Computed values

RPBE//r²SCAN+rVV10 predicts that the reaction O-Hf(C5H5)(NMe2)2* + H2S → O-Hf(C5H5)(NMe2)(SH)* + HNMe2 (co-reactant's ligand exchange; following O-H* + HfCp(NMe2)3 → O-Hf(C5H5)(NMe2)2* + HNMe2; the grafted Hf is bonded to one O of the surface) on hydroxylated (101) surface of α-cristobalite SiO<sub>2</sub>, 4.9 OH nm⁻², all single silanols (1.63 nm² cell) (remark: not checked against measurements) has an E<sub>ads</sub> of the unreacted molecule (negative = bound) of 0.01 eV, an energy of the separated products relative to the separated reactants of -0.58 eV, an E(separated products, best site found) − E(separated reactants) of -0.74 eV, an energy of the adsorbed products relative to the separated reactants, before desorption of 0.32 eV and an energy needed to release the adsorbed product into the gas phase of -0.90 eV.

HSE06-D3(BJ)//r²SCAN+rVV10 with a CCSD(T) cluster correction predicts that the reaction AsCl3(g) → AsCl2* + Cl* (dissociative adsorption) at two bonded surface atoms (bare Si and bare Si) on Si(110) surface with all other surface sites capped by H (1.25 nm² cell) (remark: not checked against measurements) has an E<sub>ads</sub> of the unreacted molecule (negative = bound) of -0.53 eV and a ΔE<sub>rxn</sub> from the separated reactants to the product of -3.34 eV.

RPBE//r²SCAN+rVV10 predicts that the etch step (*Ge)2(*GeH)SiH + H2O(g) → (*Ge)(*GeH)SiH(OH) + *GeH (H2O breaking the Si-Ge back bond) on H-terminated Si<sub>0.5</sub>Ge<sub>0.5</sub>(100)-(2×1) with one H per dimer atom (at the Si that starts bonded to H at 1.49, Ge at 2.38, Ge at 2.39 and Ge at 2.45 Å, whose 2.39 Å bond breaks, 1.22 nm² cell) (remark: not checked against measurements; one random arrangement of the alloy) has an adsorption energy ΔE<sub>ads</sub> of the unreacted species (more negative = more strongly bound) of 0.12 eV, a reaction energy ΔE<sub>r</sub> (product relative to isolated reactants) of 0.37 eV and a product energy relative to the separated reactants at the best site found of 0.32 eV.